Computed values

Calculations on Cs₄S₂SnTe₂ (space group Cmm2) with DFT (PBEsol) yield a nearest-neighbor distance averaged over Te atoms of 2.789 Å.